Q: What does DFT-PBEsol give for Pb₂Hg₅SeTe₆ (R3m)?
A: The E_f is -0.2 eV per atom.

Q: What does DFT-PBEsol give for UPb (P4/mmm)?
A: The E_f is 0.5 eV per atom.
Measurements on UPb (phase not stated) find a formation enthalpy of -37.6 kJ/mol, or -0.195 eV/atom (298 K).

Task: estimate the DFT (LDA) result for NbS2 (Pa-3) (remark: doubtful: it includes the strain energy of another functional's geometry).
Answer: E_f -0.9 eV per atom
Experimentally, NbS2 (phase not stated) has a formation enthalpy of -356 kJ/mol, or -1.23 eV/atom (298.15 K).

Task: estimate the RPA@PBEsol result for RuCo4NiAl2 (R-3m) (remark: doubtful: it includes the strain energy of another functional's geometry).
Answer: E_f -0.1 eV per atom

Q: What does DFT-PBEsol give for FeCo₃Ni₃ (R3m)?
A: The E_f is 0.0 eV per atom.

Q: What does RPA@r2SCAN give for VW₂ (P2₁/m)?
A: The E_f is -0.1 eV per atom.

Task: estimate the rSCAN result for Sr₂CuN₂O₈ (C2/m) (remark: doubtful: it includes the strain energy of another functional's geometry).
Answer: E_f -1.3 eV per atom

Task: estimate the PET-OMat-S (machine-learned potential) result for Mo₄V₅CrCo₂ (C2/m).
Answer: E_f 0.0 eV per atom

Q: What does r2SCAN+D3(BJ) give for ordered InP₀.₅As₀.₅ (R3̄m) (remark: doubtful: it includes the strain energy of another functional's geometry)?
A: The E_f is -0.2 eV per atom.

Task: estimate the SevenNet-l3i5+D3(BJ) (machine-learned potential) result for C3H5AuClN (P21/m).
Answer: E_f -0.1 eV per atom

Task: estimate the rev-vdW-DF2 result for TaNb₂MoS₈ (Pmm2).
Answer: E_f -1.2 eV per atom

Task: estimate the SevenNet-l3i5 (machine-learned potential) result for Bi₆TeO₁₂ (R3̄).
Answer: E_f -1.2 eV per atom

Q: What does SOGGA give for IrNi₅Cu₄ (P4/mmm)?
A: The E_f is 0.0 eV per atom.

Task: estimate the DFT (r2SCAN) result for AgP₃O₈ (C2/m).
Answer: E_f -2.0 eV per atom

Task: estimate the DFT (r2SCAN) result for MgFePd₆ (P4/mmm) (remark: doubtful: it includes the strain energy of another functional's geometry).
Answer: E_f -0.3 eV per atom

Task: estimate the GAM result for Ta₃Hf₃GeSi₂ (P6̄2m).
Answer: E_f -0.5 eV per atom